Formula	Symmetry	Case	Method	Remark	Result
rhombohedral MnHfF6	R-3	on the lattice of MnTiF6	PBEsol	without LO-TO splitting	highest zone-center phonon frequency 628 cm-1
tetragonal SnBiO2I	I4mm	-	HSE06	-	theoretical band gap 2.2 eV